DFT results

rhombohedral Zr$_{4}$CN$_{3}$ [#166] by G0W0@r2SCAN → hot-electron lifetime at 2 eV (G0W0) 6.7 fs, electron IMFP at 2 eV (G0W0) 5.6 nm, electron IMFP at 5 eV (G0W0) 0.9 nm, τ$_{h}$ at 2 eV (G₀W₀) 12.6 fs, G0W0 hole inelastic mean free path at 2 eV 7.4 nm
orthorhombic V$_{3}$B$_{4}$ [#71] by G0W0@r2SCAN → hot-electron lifetime at 2 eV (G0W0) 5.4 fs, electron IMFP at 2 eV (G0W0) 1.1 nm, electron IMFP at 5 eV (G0W0) 0.47 nm, τ$_{h}$ at 2 eV (G₀W₀) 10.1 fs, G0W0 hole inelastic mean free path at 2 eV 2.6 nm
orthorhombic ZrTi$_{2}$N [#65] by G0W0@r2SCAN → hot-electron lifetime at 2 eV (G0W0) 5.6 fs, electron IMFP at 2 eV (G0W0) 2.1 nm, electron IMFP at 5 eV (G0W0) 0.3 nm, τ$_{h}$ at 2 eV (G₀W₀) 2.5 fs, G0W0 hole inelastic mean free path at 2 eV 0.7 nm
rhombohedral Ni$_{3}$Pb$_{2}$S$_{2}$ [#166] by G0W0@r2SCAN → hot-electron lifetime at 2 eV (G0W0) 8.1 fs, electron IMFP at 2 eV (G0W0) 4.0 nm, electron IMFP at 5 eV (G0W0) 1.9 nm, τ$_{h}$ at 2 eV (G₀W₀) 2.1 fs, G0W0 hole inelastic mean free path at 2 eV 0.224 nm
tetragonal Sc$_{2}$RuIn [#123] by G0W0@r2SCAN → hot-electron lifetime at 2 eV (G0W0) 11.8 fs, electron IMFP at 2 eV (G0W0) 2.6 nm, electron IMFP at 5 eV (G0W0) 0.6 nm, τ$_{h}$ at 2 eV (G₀W₀) 9.8 fs, G0W0 hole inelastic mean free path at 2 eV 2.5 nm
monoclinic InSn$_{4}$Bi [#12] by G0W0@r2SCAN → hot-electron lifetime at 2 eV (G0W0) 11.6 fs, electron IMFP at 2 eV (G0W0) 13.5 nm, electron IMFP at 5 eV (G0W0) 1.63 nm, τ$_{h}$ at 2 eV (G₀W₀) 8.1 fs, G0W0 hole inelastic mean free path at 2 eV 7.8 nm
α-MoSi$_{2}$ by G0W0@r2SCAN → hot-electron lifetime at 2 eV (G0W0) 21.7 fs, electron IMFP at 2 eV (G0W0) 12.6 nm, electron IMFP at 5 eV (G0W0) 3.3 nm, τ$_{h}$ at 2 eV (G₀W₀) 20.8 fs, G0W0 hole inelastic mean free path at 2 eV 8.1 nm
cubic MgAgSb [#216] by G0W0@r2SCAN → hot-electron lifetime at 2 eV (G0W0) 11.0 fs, electron IMFP at 2 eV (G0W0) 9.2 nm, electron IMFP at 5 eV (G0W0) 3.0 nm, τ$_{h}$ at 2 eV (G₀W₀) 9.7 fs, G0W0 hole inelastic mean free path at 2 eV 8.3 nm
tetragonal Sc$_{2}$Cu$_{3}$ [#139] by G0W0@r2SCAN → hot-electron lifetime at 2 eV (G0W0) 4.6 fs, electron IMFP at 2 eV (G0W0) 1.1 nm, electron IMFP at 5 eV (G0W0) 0.3 nm, τ$_{h}$ at 2 eV (G₀W₀) 6.9 fs, G0W0 hole inelastic mean free path at 2 eV 2.1 nm
1T'-MoTe$_{2}$ by G0W0@r2SCAN → hot-electron lifetime at 2 eV (G0W0) 7.6 fs, electron IMFP at 2 eV (G0W0) 1.5 nm, electron IMFP at 5 eV (G0W0) 1.3 nm, τ$_{h}$ at 2 eV (G₀W₀) 6.3 fs, G0W0 hole inelastic mean free path at 2 eV 1.4 nm
hexagonal Ti$_{4}$Al$_{3}$ [#191] by G0W0@r2SCAN → hot-electron lifetime at 2 eV (G0W0) 3.9 fs, electron IMFP at 2 eV (G0W0) 1.3 nm, electron IMFP at 5 eV (G0W0) 0.4 nm, τ$_{h}$ at 2 eV (G₀W₀) 3.1 fs, G0W0 hole inelastic mean free path at 2 eV 1.4 nm
monoclinic Lu$_{2}$NiSn$_{2}$ [#12] by G0W0@r2SCAN → hot-electron lifetime at 2 eV (G0W0) 5.9 fs, electron IMFP at 2 eV (G0W0) 2.0 nm, electron IMFP at 5 eV (G0W0) 0.6 nm, τ$_{h}$ at 2 eV (G₀W₀) 5.2 fs, G0W0 hole inelastic mean free path at 2 eV 0.5 nm